Simulation summary

According to r²SCAN+rVV10, Pt2 adsorbed on single-layer 1T-PtSe$_2$ (remark: this method missed its lab check; reactions weren't searched for, so a lower one may exist) has a ΔE (surface-bond-breaking vs lowest-energy intact configuration) of -0.33 eV.
According to r²SCAN+rVV10, Pd4 adsorbed on single-layer 1T-SnS$_2$ (remark: this method missed its lab check; reactions weren't searched for, so a lower one may exist) has a ΔE (surface-bond-breaking vs lowest-energy intact configuration) of -1.32 eV.
At the r²SCAN+rVV10 level, Ir_3 on NH-terminated TiN(111), NH filling every site of the next N layer (remark: an idealized termination; this method missed its lab check; reactions weren't searched for, so a lower one may exist) shows a ΔE (surface-bond-breaking vs lowest-energy intact configuration) of -4.00 eV.
According to r²SCAN+rVV10, Ta_4 supported on β-Si$_3$N$_4$ (10-10) with 4.5 NH$_2$ per nm² and 4.5 NH per nm² (remark: this method missed its lab check; reactions weren't searched for, so a lower one may exist) has a ΔE (surface-bond-breaking vs lowest-energy intact configuration) of -1.94 eV.